transition-state theory on ωB97M-V//r2SCAN+rVV10 gives the reaction O-[C4H12NSi]* + HfCp(NMe2)3 → O-Hf(C5H5)(NMe2)2* + [C4H12NSi]NMe2 (HfCp(NMe2)3 = (cyclopentadienyl)tris(dimethylamido)hafnium) at a full inhibitor layer of bis(dimethylamino)dimethylsilane (bound by SiMe2(NMe2)2 + H* → SiC4H12N* + C2H7N; 2.1 per nm²), less one molecule per cell, on a-SiO$_{2}$ (4.1 OH/nm²) (1.45 nm² periodic slab, gas held at 10 Pa) (remark: not checked against measurements; one patch of a glass that a learned potential made; the reference layer relaxed to a lower form; the slab has a lower form; with estimated vibrations) a log10 of the rate constant of the reaction from the adsorbed state in s⁻¹ (250 °C) of -6.5.